Calculated properties

Formula	Space group	Theory	Net magnetic moment [μB per atom]
PdAs₂	Pa3̄	r2SCAN+rVV10	0.00
RbB₂F₇	P2₁	r2SCAN+rVV10	0.00